Sc2InAlN4 (P2/m) by MACE-MPA-0+D3(BJ) (machine-learned potential) -> compression modulus 228 GPa
B1 niobium(IV) carbide by GGA-PBEsol -> lattice parameter along the a axis 4.451 Å, crystal density 7.901 g cm⁻³, average distance from each atom to its closest neighbor 2.226 Å; vs observed: a = 4.469 Å (NaCl type, 293 K), density 7.6 g/cm³ (rock-salt)
Sr2TiRuO6 (I4/m), +0.8% biaxial strain in the (001) plane by GGA-PBEsol (remark: doubtful: the run may have ended in a false, metastable or unconverged electronic or spin state) -> total magnetic moment per atom 0.00 Bohr magnetons per atom
Mo3S4Se2, two-dimensional structure, -0.5% biaxial strain in its plane by HSE06@PBE (remark: doubtful) -> E_vac − E_VBM 6.10 eV
Nb (Im-3m) by WC -> near-Fermi-level density of states (DOS, window half-width ≈ 0.2 eV) 1.530 states/eV per atom, avg. Fermi velocity v_F 5.561 10⁵ m/s
Ti3Nb3Al2C4 (P-3m1) by rev-vdW-DF2 -> E_form -0.77 eV/atom
W2Co2CuAl3 (Pmmm), +1.5% biaxial strain in the (100) plane, other dimensions held by vdW-DF-cx -> near-Fermi-level density of states (DOS, window half-width ≈ 0.2 eV) 0.821 states/eV per atom
ZnFeO2 (P4/mmm) by GGA-PBEsol (remark: doubtful: it includes the strain energy of another functional's geometry) -> E_form -0.93 eV/atom